r2SCAN+rVV10 gives a surface O atom (bonded to H and Si, and to Hf of the adsorbate; 0.1 Å above the adsorbate-free surface's top heavy atom) beside the adsorbed product of the step O-Hf(NEt2)3* + H → O-Hf(NEt2)2(NEtCHMe)* + H2 (earlier: Hf(NEt2)4 binds at O-H and loses NEt2 as HNEt2) on α-cristobalite SiO2 (101) with silanol number α_OH = 4.9 nm⁻² (single silanols) (coverage 0.61 per nm²) (remark: the product may have lower forms) a bond length O-H of 0.99 Å, a bond length O-Si of 1.64 Å and a bond length O-Hf (to the adsorbate) of 2.43 Å.